Computed values

Calculations on the formation of neutral [Ru(OH)2(H2O)4] and H⁺ from the [Ru(OH)(H2O)5]⁺ cation in water with ωB97M-V/C-PCM//B3LYP-D4 with no outer waters and a literature proton hydration energy (remark: the same calculation in ωB97M-V/SMD missed its lab check) yield a pKa (25 °C) of 12.2. With PBEsol ΔSCF on r²SCAN+rVV10 geometries, we obtain for a C atom (in C10H25HfN2O; bonded to 3 H and N; C-N 1.44 Å) of the adsorbed product of the step O-Hf(NEtMe)3* + tBuOH → O-Hf(NEtMe)2(OtBu)* + HNEtMe (earlier: Hf(NEtMe)4 binds at O-H and loses NEtMe as HNEtMe) on α-cristobalite SiO2(101) with 4.9 Q³ silanols/nm² (coverage 0.61 per nm²) (remark: not checked against measurements; the product may have lower forms) a carbon 1s core-level shift (CLS) from the C site with 3 H and one N as nearest neighbours in an isolated Hf(NEtMe)4 molecule of -0.13 eV. With PBEsol, we obtain for rutile TiO2 with 2 Al for Ti and 1 O vacancy in 8 formula units (lowest arrangement found, (101) film clamped to the lattice of IrO2, space group P1, the ideal rutile cell's axes) (remark: not checked against measurements; undoped rutile TiO2 comes out much too soft; includes local shifts around the defects) an average polar shift of Ti in the a direction of 0.043 angstrom, an average polar displacement of Ti along b of 0.039 angstrom, an average polar displacement of Ti along c of 0.046 angstrom and an ionic polarization calculated from formal charges of 13.3 μC cm⁻². With CCSD(T)//ωB97X-D3(BJ), we obtain for the gas-phase DEA channel GeCl2(C2H4) + e⁻ → GeCl2⁻ + C2H4 (remark: not checked against measurements) a thermochemical threshold at 0 K of -1.22 eV. Calculations on an In atom (bonded to 5 O; to 6 O without the defect; 2.60 Å from the defect) at an O vacancy (charge 0; the missing O was bonded to 2 In, 1 Ga and 1 Zn; nearest metals Ga at 1.5 Å, In at 1.9 Å, Zn at 2.0 Å, In at 2.6 Å and Ga at 3.0 Å) in amorphous InGaZnO_x (In/Ga/Zn molar ratio 3/1/2) with r²SCAN (remark: not checked against measurements; a learned potential made the glass; with the core hole its sign may differ) yield an In 1s XPS binding energy shift (initial-state approximation) referenced to the mean of all In sites in the defect-free film of 0.14 eV and an initial-state ΔBE(In 1s) vs. the same atom without the defect of 0.08 eV. Calculations on a Ni monomer on Rh(111) (unreacted with the surface) with r²SCAN+rVV10 (remark: this method missed its lab check; the slab's magnetism may be an artefact) yield an energy released on adsorbing a free atom from vacuum (positive if exothermic) of 3.78 eV. Calculations on gaseous AlH(NMe3) (name: hydrido(trimethylamine)aluminium) with ωB97M-V without VV10//ωB97X-D3(BJ) yield a net dipole moment of 4.85 D. Calculations on the reaction SiH3Cl(g) → SiH3* + Cl* (dissociative adsorption) at two bonded surface atoms (bare Si and bare Si) on otherwise H-covered Si(110) (1.25 nm² cell) with transition-state theory on r²SCAN+rVV10 (remark: this method missed its lab check on barriers) yield a log10 of the gas-surface reaction rate in s⁻¹ per free site at a reactant gas pressure of 1 Torr and 400 °C of 3.0, a log10 of the gas-surface reaction rate in s⁻¹ per free site at a reactant gas pressure of 1 Torr and 600 °C of 2.8, a log10 of the gas-surface reaction rate in s⁻¹ per free site at a reactant gas pressure of 1 Torr and 800 °C of 2.6, a log10 of the gas-surface reaction rate in s⁻¹ per free site at a reactant gas pressure of 1 Torr and 1000 °C of 2.6, a lg(k/s⁻¹), adsorbed state → TS, at 400 °C of 10.8 and a lg(k/s⁻¹), adsorbed state → TS, at 600 °C of 11.0. With transition-state theory on r²SCAN-D4//PBE0-D3(BJ) with Lindemann falloff, we obtain for the gas-phase reaction Al(N(CH3)2)2Cp → AlH(N(CH3)2)Cp + CH3NCH2 (remark: the same calculation in ωB97M-V missed its lab check on main-group rates) a base-10 logarithm of the reaction rate constant in s⁻¹ at 300 °C in N2 at 100 Pa of -1.6. Calculations on the gas-phase protolysis Rh(C2H4)2Cp + N2H4 → Rh(NH2NH)(C2H4)2 + CpH with PBE0-D3(BJ)//ωB97X-D3(BJ) (remark: the same calculation in ωB97M-V missed its lab check on activation energies) yield an activation enthalpy at 298 K relative to the separated reactants on the singlet surface of 124.7 kJ/mol. Calculations on CsCl-type ScPd with HSE06 (remark: not checked against measurements) yield an AFS (sum of spin-up and spin-down) of 39.1 Å⁻², a ⟨vF⟩ of 8.77 ×10⁵ m/s and a N(EF) of 0.509 states/(eV atom). Calculations on the (11-20)-oriented 180° domain wall in Al0.500Sc0.500N with the wurtzite structure (the armchair inversion boundary, one random arrangement of 240 sites) with PBEsol on r²SCAN+rVV10 geometries (remark: not checked against measurements) yield a domain wall energy per unit area of 115 mJ/m². With ωB97M-V with measured sublimation enthalpies and rev-vdW-DF2's formation energy of the solid, we obtain for the reaction 2 MoOCl4(g) + 7/2 SiH3N(CH3)2(g) → MoSi2(s) + MoO2Cl2(g) + 3/2 SiCl4(g) + 7/2 CH3NCH2(g) + 7 H2(g) (remark: this method missed its lab check) a ΔHr at 298 K of -2.88 eV. Calculations on the point defect La_{C} in 4H-SiC in P6_3mc (4H polytype, hexagonal (h) C site, charge -1, La relaxed off the site, no free-carrier scattering, 1e20 defects/cm³, averaged over directions) with HSE06 (partly with r²SCAN force constants) + T-matrix and Boltzmann transport (remark: the same calculation in r2SCAN missed its lab check on dopants that give free carriers; from a small supercell, whose images affect the defect strongly) yield a lattice thermal conductivity at 300 K with defect scattering from the mass difference only of 154 W/(m·K). With r²SCAN+rVV10, we obtain for benzene adsorbed on bare C54-TiSi2(001) (coverage 0.64 per nm², intact) (remark: the thin slab distorts; the surface is metastable, as it has a lower form) a net QTAIM charge of the adsorbate of -0.05 e and a change in work function on adsorption (ΔΦ) of -0.31 eV. With transition-state theory on r²SCAN+rVV10 (no better than guessing on published processes), we obtain for the initial uptake of MoO2Br2 after the inhibitor bis(dimethylamino)dimethylsilane (100 Pa; a layer with a one-molecule gap in each cell wherever it stays) on bare Mo(110) vs. amorphous Si3N4 (4.3 nm⁻² NH2, 4.3 nm⁻² NH) (precursor at 10 Pa) (remark: this method missed its lab check on sticking probabilities; first steps on ideal surfaces, not a film's selectivity; one patch of a glass that a learned potential made; the slab has a lower form; this approach missed its lab check on selectivity; uptake on Mo(110) is rough) a log10 of the ratio of the uptake rate on Mo(110) to that on Si3N4 at 250 °C of 0.0, a log10 of the ratio of the uptake rate on Mo(110) to that on Si3N4 at 400 °C of 0.0 and a log10 of the ratio of the uptake rate on Mo(110) to that on Si3N4 at 550 °C of 0.2.